Task: estimate the PBEsol result for an Al monomer at a close-packed step on Ta(110) (remark: the same calculation in r2SCAN+rVV10 missed its lab check on metal adatoms).
Answer: adatom binding energy at the foot of the step, relative to the free atom (negative if bound) -4.720 eV